Simulation summary

Task: estimate the DFT (PBEsol) result for Sb substituting for W in WAlO4 (space group C2/m) (1 in 6).
Answer: lattice constant a 9.142 Å, lattice constant b 5.773 Å, lattice constant c 4.557 Å, mean distance from the doped site to its 6 nearest neighbours 1.992 Å and change in volume per atom 1.062 %